Computed values

substitutional P on the Co sublattice at the Σ3 (112)[1-10] symmetric tilt boundary in fluorite CoSi2, solute coverage of 2.89 nm⁻²; r2SCAN (remark: the solute changed the boundary's structure); shortest P-Co distance: 2.23 Å; shortest P-Si distance: 2.36 Å; Bader charge of the P solute: -1.40 e; expansion normal to the boundary, relative to the clean one: 0.11 Å